{"formula": "otherwise H-covered Si(111)", "case": "reaction Ge2H6(g) → Ge2H5* + H* (dissociative adsorption) at two neighbouring top atoms (bare Si and bare Si), 1.15 nm² cell", "xc": "r2SCAN+rVV10", "length of the new Ge-Si bond in the product [Å]": 2.39, "length of the new H-Si bond in the product [Å]": 1.50}